Computed values

bare, unpassivated (-111) surface of the monoclinic polymorph of HfO2, surface Hf atom (bonded to 5 O, and to 2 F of the adsorbate; 0.4 Å below the adsorbate-free surface's top heavy atom) beside reacted XeF2 (split into Xe (on Hf) and 2 × F (on Hf)), areal coverage of 0.76 per square nanometer by PBEsol ΔSCF on r2SCAN+rVV10 geometries (remark: its lab check passed, but had no case like this; its calibration, in a metal, may not carry over; other products may be lower; less sure for a transition metal in a compound) -> Hf 4f7/2 binding energy (referenced to the vacuum level of the adsorbate-free surface, calibrated to one measured line) 21.28 eV